DFT results

Crystal  Case  Theory  Remark  ⁶⁷Zn NMR quadrupolar coupling parameter C_Q [MHz]
InGaZnO4 in a low-density amorphous state at 5.24 g/cm³  Zn atom (bonded to 4 O at 1.87 to 2.10 Å), defect-free, melt-quenched sample 6  HSE06 on r2SCAN geometries  such values missed their lab check; a learned potential made the glass; the sign means little, as η is near 1  -31.2